Simulation summary

rev-vdW-DF2 gives a 2D slab of orthorhombic Cr2SbBr2I (#25) (1 ML) (remark: doubtful) a density of states within about 0.2 eV of the Fermi level of 0.586 states/eV per atom.